{"compound": "germanium monosulfide (GeS)", "space_group": "R3m", "method": "rev-vdW-DF2", "lowest Γ-point phonon frequency excluding acoustic modes (imaginary reported as negative) [cm⁻¹]": 113.4}
{"compound": "CsCl-type ruthenium aluminide", "system": "+2% biaxial strain in the (111) plane", "method": "CHGNet 0.3.0 (machine-learned potential)", "lowest Γ-point phonon frequency excluding acoustic modes (imaginary reported as negative) [cm⁻¹]": 118.5}
{"compound": "Sn₂CGe", "space_group": "P3m1", "method": "PBE", "lowest Γ-point phonon frequency excluding acoustic modes (imaginary reported as negative) [cm⁻¹]": -27.68}
{"compound": "AlPS4", "space_group": "P-42c", "method": "PBE+D3(BJ)", "lowest Γ-point phonon frequency excluding acoustic modes (imaginary reported as negative) [cm⁻¹]": 69.14}
{"compound": "YAgF₄", "space_group": "R3̄m", "method": "SevenNet-0 (machine-learned potential)", "lowest Γ-point phonon frequency excluding acoustic modes (imaginary reported as negative) [cm⁻¹]": 61.07}
{"compound": "ordered Sn₀.₁₂₅Si₀.₈₇₅", "space_group": "R3", "system": "at 6 GPa", "method": "GFN1-xTB (tight binding)", "lowest Γ-point phonon frequency excluding acoustic modes (imaginary reported as negative) [cm⁻¹]": 52.27}
{"compound": "TiNiAl", "space_group": "P3m1", "method": "PBE", "lowest Γ-point phonon frequency excluding acoustic modes (imaginary reported as negative) [cm⁻¹]": 100.7}
{"compound": "ordered Ge₀.₂₅Si₀.₇₅O₂", "space_group": "C2/m", "system": "-2.4% biaxial strain in the (001) plane", "method": "PBEsol", "lowest Γ-point phonon frequency excluding acoustic modes (imaginary reported as negative) [cm⁻¹]": 209.3}
{"compound": "Ba₂CaTeO₆", "space_group": "I4/m", "method": "PBE", "lowest Γ-point phonon frequency excluding acoustic modes (imaginary reported as negative) [cm⁻¹]": 14.48, "relative permittivity ε_r (electronic contribution, averaged over directions)": 3.943, "directionally averaged long-wavelength refractive index": 1.986, "optical birefringence (extraordinary minus ordinary)": 0.008}
{"compound": "KTi₂CP", "space_group": "P4mm", "method": "PBEsol", "lowest Γ-point phonon frequency excluding acoustic modes (imaginary reported as negative) [cm⁻¹]": 84.76}
{"compound": "EuGe2-type CaSi2", "space_group": "P-3m1", "method": "LDA", "lowest Γ-point phonon frequency excluding acoustic modes (imaginary reported as negative) [cm⁻¹]": 193.2}
{"compound": "WSeTe", "space_group": "P6̄m2", "system": "+1.5% biaxial strain in the (0001) plane", "method": "PBE+D3(BJ)", "lowest Γ-point phonon frequency excluding acoustic modes (imaginary reported as negative) [cm⁻¹]": 26.87}
{"compound": "L21 Ni₂ZnGe", "system": "at 1.5 GPa", "method": "r2SCAN", "lowest Γ-point phonon frequency excluding acoustic modes (imaginary reported as negative) [cm⁻¹]": 152.5}
{"compound": "CdSnHg₂Se₄", "space_group": "Pmmm", "method": "PET-MAD-S 1.6 (machine-learned potential)", "lowest Γ-point phonon frequency excluding acoustic modes (imaginary reported as negative) [cm⁻¹]": -49.20}
{"compound": "BeMn₂S₂Se", "space_group": "P3m1", "method": "MACE-MPA-0 (machine-learned potential)", "remark": "not the ground state", "lowest Γ-point phonon frequency excluding acoustic modes (imaginary reported as negative) [cm⁻¹]": 35.34}
{"compound": "InGa₂As₃", "space_group": "Imm2", "system": "+4.5% uniaxial strain along [001]", "method": "GFN1-xTB (tight binding)", "lowest Γ-point phonon frequency excluding acoustic modes (imaginary reported as negative) [cm⁻¹]": 37.35}
{"compound": "WCo₃Si₄", "space_group": "R3", "method": "SevenNet-l3i5 (machine-learned potential)", "lowest Γ-point phonon frequency excluding acoustic modes (imaginary reported as negative) [cm⁻¹]": 131.7}
{"compound": "Nb₃Co₃Ge₂Si", "space_group": "P6̄2m", "method": "PET-OMat-S (machine-learned potential)", "lowest Γ-point phonon frequency excluding acoustic modes (imaginary reported as negative) [cm⁻¹]": 68.07}
{"compound": "SrCaHf2O6", "space_group": "Imm2", "method": "SevenNet-l3i5 (machine-learned potential)", "lowest Γ-point phonon frequency excluding acoustic modes (imaginary reported as negative) [cm⁻¹]": 51.21}
{"compound": "FePtPd₆", "space_group": "Cmcm", "method": "EAM (force field)", "lowest Γ-point phonon frequency excluding acoustic modes (imaginary reported as negative) [cm⁻¹]": 79.77}
{"compound": "TiMoN₂", "space_group": "P3̄m1", "method": "PET-OMAD-S (machine-learned potential)", "lowest Γ-point phonon frequency excluding acoustic modes (imaginary reported as negative) [cm⁻¹]": 203.4}
{"compound": "ordered Hg₀.₅Zn₀.₅S", "space_group": "P3m1", "method": "PET-OMat-S (machine-learned potential)", "lowest Γ-point phonon frequency excluding acoustic modes (imaginary reported as negative) [cm⁻¹]": 16.48}
{"compound": "Na₂NiO₂", "space_group": "Immm", "system": "+3% uniaxial strain along [100]", "method": "r2SCAN", "lowest Γ-point phonon frequency excluding acoustic modes (imaginary reported as negative) [cm⁻¹]": 150.1}
{"compound": "boron thiophosphate (BPS₄)", "space_group": "I222", "system": "+3.6% biaxial strain in the (001) plane", "method": "r2SCAN+D3(BJ)", "lowest Γ-point phonon frequency excluding acoustic modes (imaginary reported as negative) [cm⁻¹]": 80.46}
{"compound": "Mg₃GaN", "space_group": "Pm3̄m", "method": "PBEsol", "lowest Γ-point phonon frequency excluding acoustic modes (imaginary reported as negative) [cm⁻¹]": 156.8}
{"compound": "ScGaAlN₃", "space_group": "Imm2", "system": "+1% biaxial strain in the (001) plane", "method": "PBE", "lowest Γ-point phonon frequency excluding acoustic modes (imaginary reported as negative) [cm⁻¹]": 26.70, "relative permittivity ε_r (electronic contribution, averaged over directions)": 8.128, "directionally averaged long-wavelength refractive index": 2.851}
{"compound": "EuBaTi₂O₆", "space_group": "P4/mmm", "method": "MACE-MPA-0 (machine-learned potential)", "lowest Γ-point phonon frequency excluding acoustic modes (imaginary reported as negative) [cm⁻¹]": -96.12}
{"compound": "Tl₂CdGeTe₄", "space_group": "I4̄2m", "method": "PBE", "lowest Γ-point phonon frequency excluding acoustic modes (imaginary reported as negative) [cm⁻¹]": 20.51}
{"compound": "Ga₂AlAs₃", "space_group": "Imm2", "system": "+2% biaxial strain in the (001) plane, other dimensions held", "method": "SevenNet-l3i5 (machine-learned potential)", "lowest Γ-point phonon frequency excluding acoustic modes (imaginary reported as negative) [cm⁻¹]": 85.99}
{"compound": "Pb3SnTi2O9", "space_group": "P4/mmm", "method": "SevenNet-l3i5 (machine-learned potential)", "lowest Γ-point phonon frequency excluding acoustic modes (imaginary reported as negative) [cm⁻¹]": -204.1}
{"compound": "In3AlGa2As6", "space_group": "P31m", "method": "r2SCAN", "lowest Γ-point phonon frequency excluding acoustic modes (imaginary reported as negative) [cm⁻¹]": 51.54}
{"compound": "ScBi₂RuO₆", "space_group": "R3", "method": "PET-OMat-S (machine-learned potential)", "lowest Γ-point phonon frequency excluding acoustic modes (imaginary reported as negative) [cm⁻¹]": 75.26}